Simulation summary

CaPdCuGe$_2$ (calcium palladium copper germanide) (I-4m2, No. 119) by DFT (r2SCAN) -> N(E$_F$) 0.43 per eV per atom
Ag-Au-In compound AgAu$_3$In (P2$_1$/m, No. 11) by DFT (r2SCAN) -> Fermi-level density of states g(E$_F$) in the presence of SOC 0.29 per eV per atom
ordered CuAlTe$_{0.5}$S$_{1.5}$ (C2, No. 5) by DFT (r2SCAN) -> electron m* at 6° relative to the a–b plane normal 0.27 m0, electron effective mass m$_e$* along the b direction 0.29 m0, electron effective mass at 6° from the a axis 0.32 m0
Mg$_2$Ni$_2$H$_5$ (magnesium nickel hydride) (P4/mmm, No. 123) by DFT (r2SCAN) -> unscreened Drude plasma frequency ħω_p 4.79 eV, smallest principal value of unscreened ħω_p 3.17 eV, position of the lowest plasmon resonance 17.31 eV, onset of interband transitions 0.47 eV, plasmonic quality factor −ε$_1$/ε$_2$ at 633 nm 0.02, total solar absorptance of an opaque surface 47 %
LiSmEu$_2$O$_4$ (lithium samarium europium oxide) (Pnma, No. 62) by DFT (r2SCAN) -> net magnetisation (Sm-4f moments not included) 14 μB per formula unit, magnetization μ$_{0M}$ (Sm-4f moments not included) 1.43 T, spin polarization P at E$_F$ (%, excl. Sm-4f moments) 88
Ta-Nb-Pt compound TaNb$_2$Pt$_3$ (Pmma, No. 51) by DFT (r2SCAN) -> unscreened Drude plasma frequency ħω_p 4.81 eV, smallest principal value of unscreened ħω_p 3.20 eV, position of the lowest plasmon resonance 13.72 eV, plasmonic quality factor −ε$_1$/ε$_2$ at 633 nm 0.17, total solar absorptance of an opaque surface 36 %, luminous transmittance T$_{lum}$ for a 10 nm thin film 15 %
Cs$_2$O$_6$PdSe$_2$ (C2/m, No. 12) by hybrid DFT (HSE06) -> calculated band-gap energy 3.39 eV
Hf-Zr-Ni-Bi compound Hf$_3$Zr$_3$NiBi$_2$ (P-62m, No. 189) by DFT (r2SCAN) -> atomic volume 21.7 Å3/atom
TiV$_2$Te$_6$ (titanium vanadium telluride) (C2/m, No. 12) by r2SCAN+rVV10 -> elastic modulus c$_{11}$ 46.1 GPa, elastic modulus c$_{12}$ 26.1 GPa, elastic modulus c$_{13}$ 20.0 GPa, elastic modulus c$_{22}$ 77.9 GPa, elastic modulus c$_{23}$ 19.8 GPa, elastic modulus c$_{33}$ 72.1 GPa
KTl$_2$Ni$_2$F$_7$ (potassium thallium nickel fluoride) (I4/mmm, No. 139) by r2SCAN+U -> E$_{form}$ -2.34 eV/atom
Cr-Co-Al compound CrCo$_4$Al$_5$ (P4/mmm, No. 123) by DFT (r2SCAN) -> atomic volume 12.1 Å3/atom
Zn2Ga3Al (Cmmm) by DFT (r2SCAN) -> imaginary part of the interband dielectric function at 3 eV 6.9, imaginary part of the interband dielectric function at 5 eV 1.7
URuB$_4$ (uranium ruthenium boride) (Cmmm, No. 65) by DFT (r2SCAN) -> average Bader charge of U 1.73 e, average Bader charge of Ru 0.03 e, average Bader charge of B -0.44 e
AsBa$_4$Se$_3$ (Pm-3m, No. 221) by hybrid DFT (HSE06) -> calculated E$_g$ (one spin channel) 2.31 eV
La-Ag-In compound La$_2$AgIn (Fm-3m, No. 225) by DFT (r2SCAN) -> net magnetic moment μ 0.08 Bohr magnetons per atom
BaCu$_2$Ge (barium copper germanide) (P6$_3$/mmc, No. 194) by DFT (r2SCAN) -> d$_{NN}$(Cu–Ge) 2.48 angstrom, d$_{NN}$(Ba–Cu) 3.16 angstrom